Formula; Space group; Method; Electron m* (∥ a) [m₀]; Electron mass parallel to the b-axis [m₀]; Effective mass of electrons along the ab-plane normal [m₀]
CsVH2Cl8; C2/m; r²SCAN+rVV10; 2.9; 3.1; 35